Within DFT (r2SCAN), Cd4ZnTe5 [I-4] is found to have a net magnetization of 0.00 μ_B/atom.

Sn4Au4Ba3 [Immm] was studied in DFT (r2SCAN), where its net magnetization equals 0.00 μ_B/atom.

cristobalite-type BAsO4 [I-4] was studied in r²SCAN+rVV10, where its net magnetization equals 0.00 μ_B/atom.

Within r²SCAN+U, Ti5Ni3Li4O16 [P2/m] is found to have a net magnetization of 0.00 μ_B/atom.